amorphous indium zinc oxide with an atomic In:Zn ratio of 1:2, Zn atom (bonded to 4 O; 3.00 Å from the defect) at interstitial H (charge +1; as a hydroxyl; nearest metals Zn at 2.4 Å, Zn at 2.5 Å, Zn at 2.6 Å, In at 2.7 Å and Zn at 3.0 Å) by LAK on r2SCAN geometries (remark: such values missed their lab check; a learned potential made the glass) => quadrupole coupling C_Q of ⁶⁷Zn 25.0 MHz
tetragonal PbTiO3 (P4mm), Re on Ti's site, with the pure elements as reservoirs by r2SCAN with HSE06 band edges (remark: not checked against measurements) => formation energy with Fermi level in mid gap 5.72 eV, most stable charge with Fermi level in mid gap 2 e
monoclinic hafnium oxide (P21/c, No. 14), F_O–La_Hf center, charge -1, spin 1/2, on the O site with 3 Hf at a mean 2.08 Å, about C1 symmetry, nucleus: Hf with 7 O at 2.04 to 2.25 Å, 5.62 Å from the atom with the most spin by DFT-HSE06 (remark: this charge is never the stable one) => net spin on the atom (in its Voronoi cell) 0.010 electrons, net s spin on the atom (in its PAW sphere) 0.001 electrons, net d spin on the atom (in its PAW sphere) 0.009 electrons
amorphous indium gallium oxide with an atomic In:Ga ratio of 1:5, O atom (bonded to 4 Ga at 1.96 to 2.19 Å), no defects, quench #3 by DFT-r2SCAN (remark: such values missed their lab check; a learned potential made the glass) => quadrupole coupling C_Q of ¹⁷O -2.07 MHz, field-gradient asymmetry η 0.29
SiH3(ads) on Si-terminated t-MoSi2(112) (Cl precoverage = 4.8 nm⁻²), surface cell area 1.24 nm² by optB88-vdW//rev-vdW-DF2 (remark: the same calculation in rev-vdW-DF2 missed its lab check on clean surfaces; the surface itself rearranges; the layer rearranges into a higher form than its reference, and a lower one may exist) => formation energy (against SiH4(g) and H2(g)) -0.37 eV, change in adsorption energy from the clean surface (positive if weaker) 0.43 eV
SiH2CH2CHCH2_ad → CH2CHCH2_ad + SiH2_ad on NiSi(010) (Ni/Si-term., b < a < c) by r2SCAN+rVV10//rev-vdW-DF2 (remark: the same calculation in rev-vdW-DF2 missed its lab check) => activation barrier from the adsorbed reactant 1.00 eV
cubic Rh (rhodium) (Fm-3m, No. 225), iridium atoms randomly occupying rhodium lattice sites, concentration of 5.8 per 100 host sites by LDA on PBEsol geometries => density of states at the Fermi level 1.2 states/(eV atom)
H_i near a-SiO2 on β-Ga2O3(-201), 5.2 Å into the β-Ga2O3 from interface 2, bonded to 1 O at charge +1, bonded to 2 Ga at charge -1 by DFT-HSE06 (remark: one site in one model; the H stays a proton, with its electrons on the stack's own atoms; this method missed its lab check) => effective correlation energy U (charge 0) -1.39 eV
Ga2O3 (amorphous), Ga atom (bonded to 6 O; 3.93 Å from the defect) at an O vacancy (charge 0; the missing O was bonded to 3 Ga; nearest metals Ga at 1.6 Å, Ga at 1.8 Å, Ga at 2.1 Å, Ga at 3.1 Å and Ga at 3.3 Å) by HSE06 on r2SCAN geometries (remark: such values missed their lab check; a learned potential made the glass) => quadrupole coupling C_Q of ⁷¹Ga 11.7 MHz
trigonal Al3Ni2 (P-3m1, No. 164), decohesion between adjacent (01-12) planes, D5₁₃ (Ni2Al3 prototype) by DFT-r2SCAN (remark: this method missed its lab check; the indices depend on the axes' setting, which may be turned 180° about c from the usual one; leaves out plastic flow and lattice trapping) => Griffith mode-I fracture toughness (lowest over the crack front's directions) 1.04 MPa m^0.5, Griffith mode-I fracture toughness (highest over the crack front's directions) 1.06 MPa m^0.5
corundum (alumina), Ca_Al–Va_O center, charge 0, spin 1/2, about C1 symmetry, nucleus: Ca with 5 O at 2.09 to 2.44 Å, part of the defect, 3.03 Å from the atom with the most spin by PBEsol on HSE06 geometries (remark: the isotropic part lacks core polarization) => isotropic ⁴³Ca hyperfine coupling a -74.5 MHz, axial ⁴³Ca hyperfine coupling b (A∥ = a + 2b) -7.17 MHz
antiferrodistortive strontium titanate, Os_Ti defect, charge +1, spin 3/2, about C1 symmetry, nucleus: O with 1 Os at 1.95 Å, 1 Ti at 1.98 Å and 2 Sr at 2.70 Å, 1.95 Å from the atom with the most spin, mean of 2 alike by DFT-HSE06 (remark: some of the distortion may be the host's own) => isotropic ¹⁷O hyperfine coupling a -1.65 MHz, axial ¹⁷O hyperfine coupling b (A∥ = a + 2b) 3.39 MHz, quadrupole coupling eQVzz/h of ¹⁷O -4.00 MHz, field-gradient asymmetry η 0.02, net spin on the atom (in its Voronoi cell) 0.128 electrons, net s spin on the atom (in its PAW sphere) 0.001 electrons
SiH3Cl on the Si-terminated (10-12) surface of NbSi2 precovered with 9.1 Cl/nm², surface cell area 1.53 nm² by optB88-vdW//rev-vdW-DF2 (remark: the same calculation in rev-vdW-DF2 missed its lab check on clean surfaces; the surface itself rearranges; the layer rearranges into a lower form than its reference; an adsorbed state may be short-lived; the layer has a lower arrangement that the search missed; the search may have missed a lower arrangement of the layer; may include a further rebuilding of the surface) => adsorption energy (negative if bound) -0.39 eV
amorphous In-Zn oxide (In:Zn = 5:1), In atom (with a share of the trapped electrons; neighbours O at 2.18, 2.25, 2.28, 2.30 and 2.41 Å; nearest metal In at 3.14 Å; 1.65 Å from the defect) at an O vacancy (charge 0; the missing O was bonded to 3 In; nearest metals In at 1.7 Å, In at 1.8 Å, In at 2.1 Å, In at 3.5 Å and In at 3.8 Å) by HSE06 ΔSCF on r2SCAN geometries (remark: not checked against measurements; a learned potential made the glass; it may ionize in a larger cell) => core-level In 3d binding-energy shift (relative to its element's mean in the defect-free film) -0.07 eV
hydrogen-doped Ga2O3 in the α (R-3c) phase (H on 2.08% of O sites, 1.3×10²¹ H atoms per cm³), neutral dopants in a periodic supercell, undoped r2SCAN lattice parameters, without SOC by TASK on r2SCAN geometries (remark: the same calculation in HSE06 missed its lab check) => calculated change in the band gap (undoped host with as many electrons in jellium) -0.036 eV, optical effective mass (undoped host with as many electrons in jellium) 0.445 m_e, unscreened plasma energy (undoped host with as many electrons in jellium) 2.00 eV
amorphous gallium zinc oxide with an atomic Ga:Zn ratio of 1:2, Ga atom (bonded to 4 O at 1.86 to 1.87 Å), no defects, quench #3 by HSE06 on r2SCAN geometries (remark: such values missed their lab check; a learned potential made the glass; the sign means little, as η is near 1) => quadrupole coupling C_Q of ⁷¹Ga -11.0 MHz
O diffusion toward the bulk at the Si-terminated ZrSi2(021) surface, cell axes with c < a < b, adsorbed O at 4.9 nm⁻² (3/cell), least-bound atom only, rest left on the surface, inward from its best surface site to its best site in the top 2.58 Å by RPBE on rescaled rev-vdW-DF2 geometries (remark: not checked against measurements) => overall barrier (without zero-point energy) 1.92 eV
Ni in the Σ11 (332) symmetric grain boundary with a [1-10] tilt axis in bcc Mo, substitutional at Mo site, 1.07 solute atoms/nm² by PBEsol + Landauer transport (remark: the same calculation in r2SCAN missed its lab check on pure metals' clean boundaries; may not be converged) => specific resistance added to the clean boundary's -0.081 fΩ m², specific resistance 0.804 fΩ m², mean electron reflection probability 50.1 %, Landauer conductance per area 0.6227 ×10¹⁵ S/m²
SiH3 adsorbed on Si-terminated CoSi2(111) precovered with 1.3 iPr-amd per nm², 1.49 nm² cell, iPr-amd: N,N'-diisopropylacetamidinate by RPBE//rev-vdW-DF2 (remark: the same calculation in rev-vdW-DF2 missed its lab check on clean surfaces; the clean surface's cell may differ in width) => change in adsorption energy from the clean surface (positive if weaker) 0.40 eV
the gas-phase oxidative addition Rh(C2H4)Cp + SiHCl3 → RhH(SiCl3)(C2H4)Cp by ωB97X-D3(BJ) => Si-H distance (broken bond, in the product) 2.18 Å, Si-H Mayer bond order (broken bond, in the product) 0.20, Rh-Si distance (new bond in the product) 2.24 Å, Rh-Si Mayer bond order (new bond in the product) 0.89, Rh-H distance (new bond in the product) 1.55 Å, Rh-H Mayer bond order (new bond in the product) 0.71
amorphous-phase HfF4, ligand transfer F* + SiCl2(CH3)2 → Cl* + SiFCl(CH3)2, which hands Cl to a top Hf atom (originally bonded to 6 F), 1.39 nm² surface cell by RPBE//r2SCAN+rVV10 (remark: r2SCAN+rVV10 missed its lab check on barriers; a more strongly bound state lies off this path; one site of one small amorphous model) => overall barrier (largest rise from any state to a later one, desorption included) 0.95 eV
the aqueous cleavage of the Si-Cl bond of Si(SiH3)3-Cl (a cluster model of silicon after a halogen's etch) by HF2⁻, 1 further explicit water, etchant at 1 mol/L, associative path by ωB97M-V/C-PCM//B3LYP-D4 (remark: this method missed its lab check; with so few waters the barrier may be far off) => Gibbs energy barrier at 25 °C (largest rise from the reactants or any minimum reached first) 17.1 kJ/mol, log10 of the Eyring rate per bond in s⁻¹ (25 °C, 1 mol/L of etchant) 9.8
fluorinated (-111) surface of monoclinic HfO2 with 18.3 F atoms per nm², reaction Hf(tfac)* + F* + Htfac(g) → Hf(tfac)2* + HF(g) (tfac = trifluoroacetylacetonate) at a top Hf atom (originally bonded to 6 F; already out on the surface, 6.3 Å from its lattice site), restructured surface, 1.31 nm² supercell by r2SCAN+rVV10 (remark: not checked against measurements; crowded by its periodic images; the surface has many rebuilt forms, and lower ones may exist; the surface is metastable, as it has a lower form) => reaction energy of the ligand's uptake -0.62 eV
gaseous H2NO, name: aminoxyl radical by binary-encounter-Bethe (BEB) theory on G0W0 levels//ωB97X-D3(BJ) (remark: not checked against measurements) => electron-impact ionization rate coefficient (Maxwellian electrons, kT = 2 eV) 8.9e-17 m³/s, electron-impact ionization rate coefficient (Maxwellian electrons, kT = 3 eV) 7.2e-16 m³/s, electron-impact ionization rate coefficient (Maxwellian electrons, kT = 5 eV) 4.8e-15 m³/s, electron-impact ionization rate coefficient (Maxwellian electrons, kT = 10 eV) 2.6e-14 m³/s